First-principles data

The band of the C-H stretch of CH2 bonded to C and N (the lower in wavenumber of 2 such; 2 modes per cell) at the reacting site after the step Si-H* + Hf(NEtMe)4 → Si-Hf(NEtMe)3* + HNEtMe on H–Si(100)(2×1) with one Si–H bond per dimer atom (1.2 nm² surface cell) was studied in DFT (PBEsol) (remark: not checked against measurements; the product may have lower forms; rough, from few k-points), where its infrared intensity (per cell, summed over both in-plane directions) equals 91 km/mol.

The band of the O-H stretch of weakly hydrogen-bonded OH bonded to Si (one mode per cell) at the reacting site after the step O-H* + GaMe3 → O-GaMe2* + CH4 on α-cristobalite SiO2(101) with 4.9 single silanols per nm² (1.6 nm² cell) was studied in DFT (PBEsol) (remark: not checked against measurements; the product may have lower forms; rough, from few k-points), where its infrared intensity (per cell, summed over both in-plane directions) equals 1700 km/mol.